Computed values

elemental silicon, substitutional Zn paired with interstitial Cu, charge -1, atom: Cu with 1 Zn at 2.30 Å and 9 Si at 2.51 to 2.89 Å, part of the defect; HSE06 ΔSCF on r2SCAN geometries (remark: such values missed their lab check, which had only other elements; one k-point can split like atoms by about 0.3 eV); core-level Cu 2p binding-energy shift (relative to interstitial Cu at charge +1): -1.14 eV
alpha-quartz silicon(IV) oxide, C atom occupying a Si lattice site paired with interstitial Cu, charge +1, atom: Cu with 4 O at 2.06 to 2.14 Å and 1 C at 2.66 Å, part of the defect; PBEsol ΔSCF on r2SCAN geometries (remark: such values missed their lab check, which had only other elements); core-level Cu 2p binding-energy shift (relative to interstitial Cu at charge +1): -0.50 eV
germanium, substitutional Cu, at the measured lattice, charge -3, atom: Cu with 4 Ge at 2.28 Å, part of the defect; PBEsol ΔSCF on r2SCAN geometries (remark: such values missed their lab check, which had only other elements; one k-point can split like atoms by about 0.3 eV; less sure, as charge may have moved towards the hole); core-level Cu 2p binding-energy shift (relative to interstitial Cu at charge +1): -1.31 eV
Cu2O in Pn-3m, Cl on O's site, charge +1, atom: Cu with 1 O at 1.83 Å and 1 Cl at 2.13 Å, 2.1 Å from the defect; HSE06 ΔSCF on r2SCAN geometries (remark: such values missed their lab check, which had only other elements); core-level Cu 2p binding-energy shift (relative to the perfect crystal): 1.24 eV